First-principles data

compound & space group & system & method & calculated band gap [eV] & experiment \\
\hline
Sc4Pd4SnPb & P4/mnc & - & r²SCAN & 0.00 & - \\
Pb4Ga4GeS12 & P-421c & +3.6% biaxial strain in the (001) plane, other dimensions held & r²SCAN & 2.83 & unstrained Pb4Ga4GeS12 (tetragonal, P-421c): band gap 2.35 eV (approximate) \\
In$_2$Ga$_4$AlSb$_7$ & R3m, no. 160 & - & HSE & 0.48 & - \\
Ti$_3$VS$_6$Se$_2$ & P3m1, no. 156 & - & HSEsol & 0.00 & - \\